compound  space group  case  method  remark  static dielectric constant ε$_{0}$
trigonal ordered Sn$_{0.125}$Si$_{0.875}$C  P3m1  [0001] axis strained by -3%, remaining dimensions unchanged  PBEsol  -  10.9
orthorhombic ordered Sc$_{0.6}$Al$_{0.2}$Ga$_{0.2}$N  Imm2  biaxial ε$_{∥}$ = +1.5%, (010) plane  r2SCAN  -  76.3
tetragonal Y$_{2}$InN$_{3}$  I4/mmm  -  PBEsol  doubtful  59.8
orthorhombic ordered In$_{0.5}$Al$_{0.5}$P$_{0.5}$As$_{0.5}$  Pmm2  +1.5% [100]/[001] shear strain  PBEsol  doubtful  13.2